Computed values

HSE06 with spin–orbit coupling predicts that n-type carriers in SrBiCuOSe$_{2}$ (P2$_{1}$/m, no. 11) has a highest power factor normalised by the relaxation time at 300 K of 11 ×10¹⁰ W/(m K² s), a highest power factor normalised by the relaxation time at 600 K of 18 ×10¹⁰ W/(m K² s) and a highest power factor normalised by the relaxation time at 900 K of 21 ×10¹⁰ W/(m K² s).